Computed values

c-Si, oxygen–antimony complex (O_{i}–Sb_{Si}), defect charge of +1; DFT-r2SCAN (remark: such values missed their lab check; one k-point can split like atoms by about 0.3 eV; the frozen core may make Si's shifts 10 to 20% too large); initial-state Si 2p core-level binding energy shift relative to the pristine crystal for an atom 3.8 Å from the defect center (higher value of 2 inequivalent site types at that distance) 0.59 eV; initial-state Si 2p core-level binding-energy shift relative to the perfect crystal, averaged over 2 atoms 4.0 Å from the defect center 0.35 eV; defect-induced change in the 2p binding energy of one silicon atom 4.6 Å from the center of the defect (initial-state model, relative to the perfect crystal) 0.02 eV; defect-induced change in the 2p binding energy of one silicon atom 4.8 Å from the center of the defect (initial-state model, relative to the perfect crystal) 0.28 eV; initial-state Si 2p core-level binding-energy shift relative to the perfect crystal, averaged over 2 atoms 5.2 Å from the defect center 0.26 eV; defect-induced change in the 2p binding energy of one silicon atom 5.4 Å from the center of the defect (initial-state model, relative to the perfect crystal) 0.28 eV
CH3CCH2(ads) → CH2CCH2(ads) + H(ads) on the Co(0001) surface; optB88-vdW//rev-vdW-DF2 (remark: the same calculation in rev-vdW-DF2 missed its lab check); reaction barrier measured from the adsorbed reactant 0.61 eV
cubic GaAs [F-43m], lattice As atom given an initial recoil energy, primary knock-on atom with 4 bonds to Ga, initial kinetic energy 14.3 eV, directed along [0.75 0.4 1], 54° from head-on with a bonded neighbor, aimed 1.3 Å wide of the As atom 3.8 Å ahead, one 144-atom simulation at 0 K; HSE06 on r2SCAN geometries (remark: not checked against measurements); total formation energy of the relaxed residual defects 2.72 eV
amorphous SiO2 with 4.1 OH per nm², band of the antisymmetric C-H stretch of CH2 bonded to C and N (mixed with the symmetric C-H stretch of CH3 bonded to C; 2 modes per cell) at the reacting site after the step O-H* + O-Hf(NEtMe)3* → (O)2Hf(NEtMe)2* + HNEtMe (earlier: Hf(NEtMe)4 binds at O-H and loses NEtMe as HNEtMe), 1.5 nm² cell; DFT-PBEsol (remark: such values missed their lab check in r2SCAN+rVV10; one small patch, and a learned potential made the glass; the product may have lower forms); intensity-weighted band centre (harmonic) 2958 1/cm
Ni(acac) adsorbed on Al/Ni-terminated NiAl(110) precovered with 12.8 Al per nm², 0.94 nm² cell, acac: acetylacetonate; rev-vdW-DF2 (remark: this method missed its lab check on clean surfaces; an adsorbed state may be short-lived; it binds differently on the clean surface); change in adsorption energy relative to the clean surface (positive = weaker binding) -1.75 eV
substitutional Al on the Zr site in the TiN(111)/orthorhombic Hf0.5Zr0.5O2/TiN(111) stack with 5.6 extra O atoms per nm², sheet concentration 6.3×10¹³/cm², in orthorhombic Hf0.5Zr0.5O2 at a position bonded to 6 oxygen atoms, 3.1 Å off the electrode's outermost atomic layer at interface 2; LAK (remark: one site in one model; not checked against measurements); E^f with the electron chemical potential at the electrode Fermi level, referred to elemental fcc Al and hcp Zr 0.53 eV
HF + GeH(OH)3 → H2 + GeF(OH)3 (in water), undissociated solutes at 1 mol L⁻¹ in pure water, no explicit solvent molecules; r2SCAN-D4/SMD//B3LYP-D4 (remark: checked against only a few measurements; the continuum hydrates HF too weakly); Δ_rG(25 °C) -46.0 kJ/mol
Si-Si bond oxidation by peracetic acid in water (Si cluster model Si(SiH3)F2-SiH3), microsolvated by 3 additional H2O, c(etchant) = 1 mol/L, oxidation in multiple steps; r2SCAN-D4/SMD//B3LYP-D4 (remark: this method missed its lab check); Gibbs free energy barrier at 25 °C (largest rise from the reactants or any preceding minimum) 28.0 kJ/mol; log10(k_Eyring/s⁻¹) per bond at 25 °C with 1 mol/L etchant 7.9
diffusion of the Si self-interstitial along the coincidence interface of tetragonal WSi2(110) with Ta-terminated WC-type TaN(0001), 4:9 surface unit cells, twist angle 0.2°, in-plane strain in TaN of 3.1% and 2.3%; DFT-r2SCAN (remark: this method missed its lab check; an idealized interface); energy change on moving the defect from bulk WSi2 to the boundary (negative if energetically favourable) -3.42 eV
Al(CH3)Cl(a) → AlCl(a) + CH3(a) on the nickel (111) surface; RPBE//rev-vdW-DF2; reaction barrier measured from the adsorbed reactant 0.43 eV
amorphous Si3N4 with 4.3×10¹⁴ cm⁻² NH2 and 4.3×10¹⁴ cm⁻² NH, reaction N-H* + Ru(EtCp)2 → N-Ru(EtCp)* + EtCpH (Ru(EtCp)2 = bis(ethylcyclopentadienyl)ruthenium) at a full inhibitor layer of butyltrihydroxysilane (bound by Si(nBu)(OH)3 + NH2* → SiC4H11O3* + NH3; 3.4 per nm²), less one molecule per cell,, 1.16 nm² slab cell, gas phase at 10 Pa; transition-state theory on optB88-vdW//r2SCAN+rVV10 (remark: not checked against measurements; an unconfirmed saddle; its edge-sharing tetrahedra may be unusually reactive; one patch of a glass that a learned potential made; the reference layer relaxed to a lower form; the separated products may be too high; the slab has a lower form; with estimated vibrations); log10(net TOF / s⁻¹) at 150 °C, without competing reactions -28.1; log10(net TOF / s⁻¹) at 250 °C, without competing reactions -20.4; log10(net TOF / s⁻¹) at 350 °C, without competing reactions -16.8
monoclinic ZnGaInO4 [P2/m], zinc–zinc complex (Zn_{Ga}–Zn_{Ga}), cation-ordered structure, lowest-energy configuration for each charge state; DFT-HSE06 (remark: the supercell may bias an open shell's anisotropy; not checked against measurements); minimum principal component of the elastic dipole tensor, charge state -1, Fermi level at the valence band maximum (positive for expansion) 4.5 eV; middle of the three eigenvalues of the elastic dipole P, charge state q = -1, Fermi level pinned at the VBM, P > 0 for expansion 6.3 eV; P_1 in the -1 charge state for E_F = E_v (elastic dipole principal values ordered P_1 ≥ P_2 ≥ P_3, positive for dilatation of the crystal) 10.8 eV
Ru(0001) (clean surface), reaction Ru(C6H6)(chd) → C12H13Ru* + H* (by C-H scission; Ru(C6H6)(chd) = (benzene)(1,3-cyclohexadiene)ruthenium) at a full inhibitor layer of acetylacetone (enol) (bound by Hacac → C5H7O2* + ½ H2; 2.5 per nm²), less one molecule per cell,, 1.57 nm² slab cell, gas phase at 10 Pa; transition-state theory on optB88-vdW//r2SCAN+rVV10 (remark: not checked against measurements; a spectator ligand has slipped on or left its metal; its electronic state is in doubt; with estimated vibrations); log10 of the reverse rate constant in s⁻¹ at 250 °C 7.7
gaseous [MnCl2]2; ωB97M(2)//PBE0-D3(BJ) (remark: a ground state's spin is unsure); energy of the undecet relative to the singlet 5.7 kJ/mol
the reaction Ir(CH2CHCH2)(CO)3* → Ir(CO)3* + CH2CHCH2* on Ir(111); harmonic transition-state theory on r2SCAN+rVV10//rev-vdW-DF2 (remark: the same calculation in rev-vdW-DF2 missed its lab check on barriers; it probably has a faster way to split); log10 of the site-normalized backward rate constant in s⁻¹ at unit coverages, 300 °C 2.0; log10 of the reactive uptake coefficient per gas-surface collision at T = 300 °C 0.0
the gas-phase dissociative ionization e⁻ + HfCp2(OH)2 → HfCp(OH)2⁺ + Cp + 2 e⁻; ωB97M-V//ωB97X-D3(BJ) (remark: not checked against measurements); thermochemical threshold at 0 K 9.55 eV
elementary step CH2CH* + * → C2H2* + H* on Al3Ti(110) with Al termination; rev-vdW-DF2 (remark: not checked against measurements); ΔE_rxn (species adsorbed separately) -0.06 eV
cubic Cu [Fm-3m], boron interstitial (B_{i}), ground-state configuration, B adjacent to 6 Cu; DFT-r2SCAN; B Bader charge -0.22 e; B Bader volume 7.2 Å³
gas-phase reaction InH3(PH3) → InH3 + PH3; a collision-limit estimate on ωB97M(2)//PBE0-D3(BJ) (remark: not checked against measurements); log10 of an upper bound on the high-pressure rate constant in s⁻¹ at 200 °C 11.3; log10 of an upper bound on the high-pressure rate constant in s⁻¹ at 300 °C 12.1; log10 of an upper bound on the high-pressure rate constant in s⁻¹ at 400 °C 12.6
cubic Mo [Im-3m], under uniaxial tension along [210], all other stress components relaxed; DFT-PBEsol (remark: not checked against measurements); engineering tensile strain at peak stress 12.5 %
reaction cyclo[CH(SiI3)CHCHCHCH]* → cyclo[CH(SiI2)CHCHCHCH]* + I* on Si-terminated hexagonal MoSi2(10-11); harmonic transition-state theory on optB88-vdW//rev-vdW-DF2 (remark: the same calculation in rev-vdW-DF2 missed its lab check on barriers); log10 of the forward rate coefficient in s⁻¹ at 200 °C 6.5; log10 of the forward rate coefficient in s⁻¹ at 300 °C 7.6; log10 of the forward rate coefficient in s⁻¹ at 400 °C 8.4; log10 of the reactive uptake coefficient per gas-surface collision at T = 300 °C 0.0
hexagonal Lu8Te [P-62m], r2SCAN-relaxed structure; HSE06 + Boltzmann transport with a constant mean free path (remark: the same calculation in r2SCAN missed its lab check; so anisotropic that a polycrystal's value can lie far from the mean); apparent charge-carrier density from the modulus of the mean Hall constant at 295 K 3.30 ×10²² cm⁻³; Hall mobility per nm of mean free path at 295 K 0.844 cm2/V·s
amorphous InGaO_x (In/Ga = 2/1), O atom (bonded to 3 In and 1 Ga; 3.43 Å from the defect) at interstitial H (charge -1; as a hydroxyl; nearest metals Ga at 2.4 Å, In at 2.5 Å, Ga at 2.6 Å, In at 2.6 Å and In at 2.7 Å); DFT-r2SCAN (remark: such values missed their lab check; a learned potential made the glass; metals trap two of the electrons, and in HSE06 such forms are almost never as stable as charge +1; the sign means little, as η is near 1); ¹⁷O quadrupolar coupling constant C_Q 1.77 MHz; η (EFG) 0.91
SiI3N(CH3)2* on Si-terminated C54-TiSi2(111); detailed balance with unit sticking on optB88-vdW//rev-vdW-DF2 (remark: the same calculation in rev-vdW-DF2 missed its lab check on binding energies); log10 of the desorption rate constant in s⁻¹ at 200 °C 8.5; log10 of the desorption rate constant in s⁻¹ at 300 °C 10.2; log10 of the desorption rate constant in s⁻¹ at 400 °C 11.3